Fe2 Mn3 O8 [No. 12] | r2SCAN+U | atomic volume: 11.6 A^3/atom
tin(II) bromide [No. 11] | r2SCAN+rVV10 | net magnetic moment μ: 0.00 μB per atom
Mo2 Pb1 S6 Sn1 [No. 1] | HSE06 | calculated minimum vertical gap between the valence and conduction bands: 1.02 eV
LiVI3 [R-3] | r2SCAN+rVV10 | atomic volume: 29.8 A^3/atom
Na2WO4 [I-42d] | HSE06 | calculated minimum vertical gap between the valence and conduction bands: 6.14 eV | volumetric mass density: 4.05 g/cm3 | energy relative to competing phases: 17 meV per atom
Li3Si [Cmmm] | PBE | formation energy: -0.21 eV per atom
Ba1 Cr1 O3 [No. 127] | r2SCAN+U | atomic volume: 12.1 A^3/atom
Ca3Mn2N2F4 [R-3m] | r²SCAN | atomic volume: 13.1 A^3/atom